{"formula": "SnO2 (tin oxide)", "sg": "P42/mnm", "case": "rutile-type, [001] uniaxial tension, all other stress components relaxed", "xc": "r²SCAN", "distance between the Sn-O neighbours that the load stretches most (at 12.5% tensile strain) [Å]": 2.186, "distance between the Sn-O neighbours that the load stretches most (at 15% tensile strain) [Å]": 2.214, "distance between the Sn-O neighbours that the load stretches most (at 17.5% tensile strain) [Å]": 2.242, "distance between the Sn-O neighbours that the load stretches most (at 20% tensile strain) [Å]": 2.272}